When a pair of neutral Cd and In atoms in vacuum (head-on approach along the lowest potential curve found, at the stated c.m. energy) is calculated with scalar-relativistic Hartree-Fock (remark: not checked against measurements), the distance of closest approach (at 1 eV) is 2.462 Å, the distance of closest approach (at 3 eV) is 2.157 Å, the distance of closest approach (at 10 eV) is 1.817 Å, the distance of closest approach (at 30 eV) is 1.529 Å, the distance of closest approach (at 100 eV) is 1.243 Å and the distance of closest approach (at 300 eV) is 0.979 Å. When an isolated pair of neutral N and Pd atoms (lowest electronic state found, head-on collision, by centre-of-mass energy) is calculated with scalar-relativistic PBE0 (remark: not checked against measurements), the distance of closest approach (at 1 eV) is 1.414 Å, the distance of closest approach (at 3 eV) is 1.344 Å, the distance of closest approach (at 10 eV) is 1.208 Å, the distance of closest approach (at 30 eV) is 1.032 Å, the distance of closest approach (at 100 eV) is 0.817 Å and the distance of closest approach (at 300 eV) is 0.631 Å. We ran scalar-relativistic PBE0 on a pair of neutral O and Ir atoms in vacuum (head-on approach along the lowest potential curve found, at the stated c.m. energy) (remark: not checked against measurements) and found that its distance of closest approach (at 300 eV) is 0.683 Å, its distance of closest approach (at 1000 eV) is 0.4858 Å and its distance of closest approach (at 3000 eV) is 0.3297 Å. When an isolated pair of neutral Ni and Ba atoms (lowest electronic state found, head-on collision, by centre-of-mass energy) is calculated with scalar-relativistic LDA (remark: not checked against measurements), the distance of closest approach (at 1000 eV) is 0.634 Å and the distance of closest approach (at 3000 eV) is 0.4549 Å. We ran scalar-relativistic r²SCAN on a pair of neutral Na and Pd atoms in vacuum (head-on approach along the lowest potential curve found, at the stated c.m. energy) (remark: not checked against measurements) and found that its distance of closest approach (at 1000 eV) is 0.498 Å and its distance of closest approach (at 3000 eV) is 0.3292 Å. We ran scalar-relativistic r²SCAN on a pair of neutral I and Xe atoms in vacuum (head-on approach along the lowest potential curve found, at the stated c.m. energy) (remark: not checked against measurements) and found that its distance of closest approach (at 1 eV) is 2.669 Å, its distance of closest approach (at 3 eV) is 2.394 Å, its distance of closest approach (at 10 eV) is 2.049 Å, its distance of closest approach (at 30 eV) is 1.713 Å, its distance of closest approach (at 100 eV) is 1.344 Å and its distance of closest approach (at 300 eV) is 1.036 Å. When a pair of neutral Te and Xe atoms in vacuum (head-on approach along the lowest potential curve found, at the stated c.m. energy) is calculated with scalar-relativistic MP2 (remark: not checked against measurements), the distance of closest approach (at 1 eV) is 2.645 Å, the distance of closest approach (at 3 eV) is 2.260 Å, the distance of closest approach (at 10 eV) is 1.950 Å, the distance of closest approach (at 30 eV) is 1.656 Å, the distance of closest approach (at 100 eV) is 1.317 Å and the distance of closest approach (at 300 eV) is 1.027 Å. We ran scalar-relativistic LDA on a pair of neutral Mn and Fe atoms in vacuum (head-on approach along the lowest potential curve found, at the stated c.m. energy) (remark: not checked against measurements) and found that its distance of closest approach (at 1 eV) is 1.404 Å, its distance of closest approach (at 3 eV) is 1.342 Å, its distance of closest approach (at 10 eV) is 1.224 Å, its distance of closest approach (at 30 eV) is 1.079 Å, its distance of closest approach (at 100 eV) is 0.885 Å and its distance of closest approach (at 300 eV) is 0.694 Å.